Computed values

| crystal | symmetry | case | theory | remark | result |
|---|---|---|---|---|---|
| YAG (YAG) | Ia$\bar{3}$d, cubic | Na atom occupying an Al lattice site (NaAl), at the 16a Wyckoff position with 6 O nearest neighbours, average distance 1.92 Å | HSE06 | a lower state may be missing; a further charge may be stable | lowest value of q among the stable charge states -2 e |
| amorphous In-Ga oxide (In:Ga = 1:2) | - | In atom (bonded to 4 O; to 5 O without the defect; 2.53 Å from the defect) at an O vacancy (charge 0; the missing O was bonded to 2 In and 1 Ga; nearest metals In at 1.8 Å, Ga at 1.8 Å, In at 2.5 Å, Ga at 3.6 Å and Ga at 3.6 Å) | HSE06 on r²SCAN geometries | such values missed their lab check, which had only other elements; a learned potential made the glass | ¹¹⁵In quadrupolar coupling constant C_Q -360 MHz |
| Si(110) with a single hydrogen atom chemisorbed on each first-layer silicon atom | - | etch step (*Si)Si(OH)3 + HF(g) → *SiH + SiF(OH)3(g) (HF breaking the last Si-Si back bond; once the site has reacted with 2 H2O), supercell cross-section 1.25 nm² | HSE06-D3(BJ)//r²SCAN+rVV10 | its k-points omit Γ, so the gap may be too wide; may include the relief of strain in an etched pit | calculated band gap E$_g$ of the thin slab after reaction (surface states included, any gas-phase product removed) 2.55 eV; vacuum-referenced energy of the slab's highest occupied state after reaction and desorption of any volatile product -5.58 eV; vacuum-aligned lowest unoccupied level of the product slab, free of gaseous products -3.02 eV |
| amorphous ternary oxide containing indium and gallium in a mole ratio of 3 to 1 | - | O atom (neighbours In at 2.08 Å (which has 5 O), In at 2.12 Å (5 O), In at 2.12 Å (5 O); 2.68 Å from the defect) at an O vacancy (charge +2; the missing O was bonded to 3 In; nearest metals In at 2.4 Å, In at 2.6 Å, In at 2.8 Å, In at 2.8 Å and Ga at 2.9 Å), convolved with a 1 eV broadening function, energies calibrated on the observed peak of ZnO | LAK with a full core hole on r²SCAN geometries | such values missed their lab check; a learned potential made the glass | oxygen K-edge XAS onset (0.25 Mb cross-section threshold) 531.05 eV; spectral centroid E$_c$ of the oxygen K-edge absorption in the range 528 to 548 eV 537.96 eV; O K-edge XAS peak position (1st of 4 peaks) 533.5 eV; O K-edge absorption peak energy (2nd of 4 peaks) 537.3 eV; photon energy at the 3rd of 4 O K-edge absorption maxima 539.6 eV; position of the 4th of 4 absorption peaks at the O K edge 544.1 eV |
| tungsten carbide (WC) | P$\bar{6}$m2, hexagonal | WC-type, (10$\bar{1}$1)[$\bar{1}$2$\bar{1}$0] shear, other stress components relaxed | RPBE | not checked against measurements | critical engineering shear strain at the stress peak 19.5 % |
| RuAl | Pm-3m | Br trapped at a vacancy of Al, Br next to 8 Ru and 6 Al | r²SCAN+rVV10 on rescaled r²SCAN geometries | not checked against measurements; the small cell strains the interstitial, raising its energy; the lone vacancy reconstructs, with one Ru atom moved from its own site to a site of Al | E$_b$ of interstitial Br to the vacancy (no ZPE, E$_b$ > 0 for attraction) 6.73 eV; Br–vacancy binding energy (relative to interstitial Br, positive for attraction, with r2SCAN ZPE correction) 6.75 eV |
| amorphous Ga-Zn oxide (Ga:Zn = 1:1) | - | Ga atom (bonded to 4 O; 3.00 Å from the defect) at an O vacancy (charge +2; the missing O was bonded to 2 Ga and 1 Zn; nearest metals Ga at 3.0 Å, Zn at 3.0 Å, Ga at 3.0 Å, Ga at 3.0 Å and Ga at 3.7 Å) | r2SCAN | not checked against measurements; a learned potential made the glass; includes a lasting rearrangement of the glass; without the cell's charged background, about 0.2 eV higher per unit of positive charge; with the core hole its sign may differ | Ga 1s BE shift (initial state only) vs. mean Ga BE of the defect-free film 0.23 eV; initial-state ΔBE(Ga 1s) vs. the same atom without the defect 0.11 eV |
| wurtzite AlN | P63mc | Li on Al's site next to Sc on Al's site, charge +1, spin 3/2, about Cs symmetry, nucleus: N with 2 Al at 1.86 Å, 1 Li at 1.99 Å and 1 Sc at 2.03 Å, 3.28 Å from the atom with the most spin | r²SCAN on HSE06 geometries | - | e²Qq/h (¹⁴N) 1.79 MHz; net spin within the atom's Voronoi cell 0.302 electrons |
| ordered Hf$_{0.5}$Zr$_{0.5}$O$_2$ | Pc, monoclinic | Mg–Sr defect pair (MgHf–SrHf), polar orthorhombic phase, Hf and Zr in alternate (001) planes, charge -1, spin 1/2, about C1 symmetry, nucleus: O with 2 Zr at 2.11 to 2.22 Å, 1 Hf at 2.18 Å, 1 Mg at 2.24 Å and 1 O at 2.40 Å, 3.14 Å from the atom with the most spin | r²SCAN on HSE06 geometries | this charge is never the stable one; the sign means little, as η is near 1 | C$_Q$(¹⁷O) -1.44 MHz |
| SiO$_2$(101) surface (α-cristobalite) bearing 4.9 OH/nm² as single silanols | - | reaction O-SiH2(NEt2)* + O3 → O-SiH2(NEtCHMe-OOOH)* (oxidant's insertion; following O-H* + SiH2(NEt2)2 → O-SiH2(NEt2)* + HNEt2; the grafted Si is bonded to one O of the surface), periodic surface cell, 1.63 nm² | RPBE//r²SCAN+rVV10 | not checked against measurements; an electron probably moves on adsorption; the surface has already gained unpaired spins | reactant adsorption energy (negative if bound) -0.03 eV |
| oxidative attack of peracetic acid on the Si–Ge bond of SiF$_3$–Ge(GeH$_3$)$_3$ (a cluster mimicking SiGe) in aqueous medium | - | multistep oxidation in 1 M etchant with 3 extra explicit solvent waters | ωB97M-V/SMD//B3LYP-D4 | this method missed its lab check | electronic energy ΔE of the prereaction complex referenced to the free reactants -36.7 kJ/mol; ΔE$_{el}$(separated reactants → TS1, Si–O formation + H transfer) -21.2 kJ/mol; E$_{el}$(INT1, adduct) − E$_{el}$(separated reactants) -39.8 kJ/mol; electronic energy of the second transition state (formation of the Si–O bond) with respect to the isolated reactants -15.2 kJ/mol; electronic energy of the second reaction intermediate (adduct) measured from the reactants at infinite separation -45.9 kJ/mol; electronic energy of the third transition state relative to the separated reactants (Ge-O forms, Si-Ge breaks and O-O breaks) -23.1 kJ/mol |
| SiCl$_4$* → SiCl$_3$* + Cl* on I-precovered, Si-terminated tetragonal MoSi$_2$(112) (5.6 I/nm²) | - | cell cross-section 1.24 nm^2 | rev-vdW-DF2 | this method missed its lab check on clean surfaces' barriers; the surface itself rearranges; the barrier may be too high, as the path starts above the reactants' lowest state; the layer rearranges into a higher form than its reference, and a lower one may exist; the search may have missed a lower arrangement of the layer | activation energy from the adsorbed reactant 2.13 eV |
| beta-silicon nitride | P6$_3$/m, hexagonal | C–Si defect pair (CN–SiN), charge-state-specific ground-state geometry | DD-r²SCAN | not checked against measurements | relaxation volume of the defect with charge 0 18.3 Å3; slope of the defect formation energy versus biaxial strain in the (001) plane (tensile positive) for charge state 0 -775 meV/%; ∂E$_{form}$/∂ε for [100] uniaxial loading with free lateral relaxation, tensile strain positive, charge 0 -223 meV/% |
| atomic Br adsorbed on Sc/Si-terminated ScSi(010) (axes c < a < b) | - | - | rev-vdW-DF2 | - | change in zero-point vibrational energy (ZPVE) upon adsorption 0.02 eV; sum of net atomic Bader charges over the adsorbate -0.74 e; work function change upon adsorption at one adsorbate per 1.16 nm² 0.54 eV; highest harmonic vibrational frequency of the adsorbate 129 1/cm |
| gaseous Cu(MeCp)2 | - | name: bis(methylcyclopentadienyl)copper | binary-encounter-Bethe (BEB) theory on Hartree-Fock orbitals with an ωB97M-V threshold | not checked against measurements; its ionization threshold is unsure | electron-impact ionisation rate coefficient for Maxwellian electrons at kT = 2 eV 1.5e-15 m³/s; electron-impact ionisation rate coefficient for Maxwellian electrons at kT = 3 eV 8.8e-15 m³/s; electron-impact ionisation rate coefficient for Maxwellian electrons at kT = 5 eV 4.5e-14 m³/s; electron-impact ionisation rate coefficient for Maxwellian electrons at kT = 10 eV 2.1e-13 m³/s |
| O_i close to the Si(001)–Si$_4$O$_5$N$_2$ boundary | - | 0.1 Å inside a-Si$_4$O$_5$N$_2$ from interface 1, Si coordination number 2 (q = 0) and 2 (q = -2) | r2SCAN | one site in one model; a metastable level in HSE06; its rebonding leaves an atom further out short of a bond; the same calculation in HSE06 missed its lab check | -1/-2 trap level above the silicon valence band edge 0.49 eV |
| alpha-aluminum oxide | - | Ca–Si defect pair (CaAl–SiAl), charge -1, spin 1/2, about C1 symmetry, nucleus: Ca with 6 O at 2.06 to 2.29 Å, part of the defect, 3.1 Å from the atom with the most spin | HSE06 | this charge is never the stable one; the isotropic part lacks core polarization | ⁴³Ca Fermi contact coupling -0.08 MHz; anisotropic ⁴³Ca hyperfine constant b (A∥ = a + 2b) -0.10 MHz |
| Ga at the coincidence interface of Mo(001) with TiN(001) | - | one solute atom per 0.79 nm², matched at 8:9 surface cells, rotated by 45°, TiN strained by -0.7% and -0.7% | RPBE | the same calculation in r2SCAN missed its lab check; an idealized interface, with no sites tried inside the TiN | Rice-Wang change in work of separation per solute atom, solute on the TiN fracture surface (negative if embrittling) 2.26 eV |
| zinc-blende ZnSe | F-43m | Se on Zn's site, charge 0, atom: Se with 3 Se at 2.56 Å, part of the defect | HSE06 ΔSCF on r²SCAN geometries | such values missed their lab check, which had only other elements | Se 3d core-level shift (CLS) referenced to the ideal bulk crystal 0.82 eV |
| hydroxylated ($\bar{1}$11) surface of monoclinic ZrO$_2$ with 4.5 bridging OH groups per nm² | - | C atom (bonded to O and 2 C, and to O of the surface) of intact adsorbed acetone, θ = 0.75 nm⁻² | HSE06 ΔSCF on r²SCAN+rVV10 geometries | not checked against measurements; a bond of the surface opens | core-level C 1s binding-energy shift (relative to C bonded to O and 2 C in gaseous acetone) -1.26 eV |
| the aqueous cleavage of the Si-O bond of Si(OSiH3)2(CH3)-OSiH3 (a cluster model of a low-k organosilicate) by HF with H3O⁺ | - | 3 further explicit waters, etchant at 1 mol/L, its parts already together, associative path | LC-ωPBE-D3(BJ)/SMD//B3LYP-D4 | this method missed its lab check; the change with temperature is unreliable | log10 of the Eyring rate constant per bond (s⁻¹) at 80 °C and 1 M preassociated etchant -2.1 |
| titanium silicon carbide (Ti$_3$SiC$_2$) | P6$_3$/mmc, hexagonal | diffusion of interstitial H | r²SCAN+rVV10 on rescaled r²SCAN geometries | not checked against measurements | diffusion barrier in the (001) plane without zero-point correction 0.39 eV; energy barrier to diffusion parallel to the (001) plane with zero-point vibrational energy from r2SCAN 0.39 eV |
| molybdenum phosphide (MoP) | P$\bar{6}$m2, hexagonal | Cd diffusion by exchange with a vacancy, occupying the P lattice site, associated with a missing P atom | r2SCAN | this method missed its lab check | E$_a$ for diffusion at constant c$_v$ 1.78 eV |
| reaction Ir(EtCp)(cod)* + O* → Ir(cyclo[C(CH2CH2)CHCHCHCH])(cod)* + OH* on Ir(100) | - | cod: 1,5-cyclooctadiene | RPBE//rev-vdW-DF2 | this method puts whole depositions too far uphill; an adsorbate's ring lies on the surface, and has nearly left its metal | Δ$_r$E for separately adsorbed species -1.98 eV |